First-principles data

[HSE06 ΔSCF on r2SCAN geometries] non-crystalline In–Ga–Zn oxide with [In]:[Ga]:[Zn] = 5:1:6, O atom (of a hydroxyl; neighbours In at 2.26 Å (which has 6 O), In at 2.37 Å (6 O), In at 2.39 Å (5 O); H at 0.973 Å; 0.97 Å from the defect) at interstitial H (charge -1; as a hydroxyl; nearest metals Zn at 2.6 Å, In at 2.7 Å, Ga at 2.8 Å, In at 2.9 Å and In at 2.9 Å) (remark: a learned potential made the glass; it may ionize in a larger cell; metals trap two of the electrons, and in HSE06 such forms are almost never as stable as charge +1; without the cell's charged background, about 0.2 eV higher per unit of positive charge): ΔBE(O 1s) relative to the O mean in the defect-free film = 0.80 eV
[HSE06 hybrid DFT] V_As close to the interface of Al2O3 and As-terminated In0.5Ga0.5As(001), 9.7 Å into the In0.5Ga0.5As from interface 1, the upper As-terminated (001) face of In0.5Ga0.5As against Al2O3, at a site bonded to 2 Ga + 2 In (remark: one site in one model; a metastable level; this method missed its lab check): trap energy E_T − E_v in In0.5Ga0.5As band-edge reference, vertical transition +3 → +2 = 0.54 eV, E_relax after vertical transition (+3 → +2) = 0.52 eV, trap energy E_T − E_v in In0.5Ga0.5As band-edge reference, vertical transition +2 → +3 = -0.63 eV, E_relax after vertical transition (+2 → +3) = 0.65 eV, mass-weighted distortion ΔQ (+3/+2) = 10.3 amu^½ Å
[HSE06 hybrid DFT] monoclinic zirconia, Ga(Zr)–V(O) complex, charge +2, spin 1/2, on the O site with 3 Zr at a mean 2.09 Å, about C1 symmetry, nucleus: Zr with 7 O at 2.04 to 2.28 Å, 4.7 Å from the atom with the most spin (remark: the isotropic part is numerically unsure by about 3 MHz; the isotropic part lacks core polarization): zirconium-91 principal hyperfine coupling (smallest in magnitude) = -1.71 MHz, ⁹¹Zr principal hyperfine coupling constant of intermediate magnitude = -1.73 MHz, ⁹¹Zr principal hyperfine coupling constant of largest magnitude = -5.59 MHz
[r2SCAN meta-GGA] amorphous InGaZnO4 quenched at 270 K/ps, O atom (neighbours Ga at 1.84 Å (which has 4 O), Zn at 1.86 Å (4 O), Zn at 1.94 Å (4 O); 2.43 Å from the defect) at an O vacancy with one H 2.1 Å away (charge -1; as H on metal; the missing O was bonded to 1 Ga and 3 Zn; the metals nearest to the vacant site are Ga at 1.7 Å, Zn at 1.8 Å, Zn at 2.0 Å, Zn at 2.6 Å and Zn at 2.7 Å) (remark: not checked against measurements; a learned potential made the glass; it may ionize in a larger cell; metals trap two of the electrons, and in HSE06 such forms are almost never as stable as charge +1; includes a lasting rearrangement of the glass; without the cell's charged background, about 0.2 eV higher per unit of positive charge; with the core hole its sign may differ): ΔE_B(O 1s, initial state) with respect to the pristine-film O average = -0.36 eV, initial-state O 1s core-level binding energy shift relative to the same atom in the defect-free structure = -0.53 eV